| crystal | space group | theory | normalized volume derivative of the magnetic moment, (V/M)(dM/dV) | bulk modulus B [GPa] |
|---|---|---|---|---|
| ScCo4B4 | P42/nmc | DFT (r2SCAN) | 2.90 | 245 |
| Cr2WF8 | P-1 | r2SCAN+U | 0.05 | 55.9 |